Computed values

At the optB88-vdW+SOC level, MnPt3 (P4/mmm) (+2.4% biaxial strain in the (001) plane) shows an electronic DOS in a window of about ±0.4 eV centered on the Fermi energy of 0.892 states/eV per atom, a largest single-site spin moment (m_max) of 3.252 μ_B and a max. abs. orbital moment on a single atom of 0.057 μ_B. Experiment gives unstrained MnPt3 (Pm-3m) an ordered moment of 3.72 μB (for Mn, Mn site, incompletely ordered alloy, polarized neutron diffraction).